Computed values

Formula & Space group & Case & Theory & Remark & Result \\
\hline
TiGeSi$_2$O$_8$ & Immm & - & TASK & - & electron band mass 1.38 mₑ \\
PdRuF$_6$ & R$\bar{3}$ & - & PBEsol & doubtful: two programs disagree under PBEsol & net magnetization 0.00 μ_B/atom \\
Pt$_9$AlGa$_2$ & P$\bar{3}$m1 & - & PET-OMat-S (machine-learned potential) & - & shear sound speed (polycrystalline) 2.037 km s⁻¹; elastic-constant Debye temperature T$_D$ 275.1 K \\
InNbO$_4$ & F$\bar{4}$3m & - & PBEsol & - & frequency of the lowest Γ-point optical mode (negative values denote imaginary frequencies) 21.50 cm⁻¹; average high-frequency dielectric constant 2.415; directionally averaged long-wavelength refractive index 1.554; birefringence Δn (n$_e$ − n$_o$) 0.000 \\
Sc$_3$Ir$_3$Co$_3$Al$_2$In & Imm2 & - & HSE12s & - & DOS near E$_F$ (about ±0.4 eV) 0.174 states/eV per atom; alloy formation enthalpy from the F$\bar{4}$3m parent compounds ScIrCoAl and ScIrCoIn 5.862 meV per atom \\
Mg$_3$Y$_2$O$_6$ & R3m & - & DSH & - & theoretical electronic band gap 5.25 eV \\
LaCuO3 & R-3c & - & LDA & - & DOS near E$_F$ (about ±0.2 eV) 0.270 states/eV per atom \\
Cu2ScAlO4 & R-3m & 1 + 1 superlattice & PBEsol & - & static dielectric constant ε$_0$ 11.4 \\
Al$_4$SiGe$_3$O$_{14}$ & R$\bar{3}$m & - & MACE-MPA-0 (machine-learned potential) & - & volume 9.2 Å³ per atom \\
Co2Al2PbSi & Imma & - & r2SCAN & - & E$_{form}$ -0.09 eV atom⁻¹ \\
Ga$_3$BP$_4$ & Amm2 & - & PET-OMat-S (machine-learned potential) & - & shear modulus (VRH average) 56.35 GPa; E$_{Hill}$ 139.4 GPa; VRH Poisson's ratio 0.237; estimated Vickers hardness (empirical correlation) 8.509 GPa; polycrystalline longitudinal sound velocity 6.487 km s⁻¹; shear sound speed (polycrystalline) 3.807 km s⁻¹ \\
LiInS & Cmcm & - & PET-MAD-S 1.6 (machine-learned potential) & - & E$_{form}$ -0.97 eV atom⁻¹ \\
BaNi2Al2 & C2/m & - & r2SCAN & - & theoretical electronic band gap 0.00 eV \\
Cs$_2$Rb$_2$Li$_2$BiSb & Pm & - & r2SCAN & - & E$_{form}$ -0.59 eV atom⁻¹ \\
monoclinic Bi2Sb2SeSTe4 & P2/m, monoclinic & - & SCAN & doubtful: it includes the strain energy of another functional's geometry & E$_{form}$ -0.19 eV atom⁻¹ \\
InAlSe$_3$ & Cc & - & HSE06 & - & frequency of the lowest Γ-point optical mode (negative values denote imaginary frequencies) 47.54 cm⁻¹ \\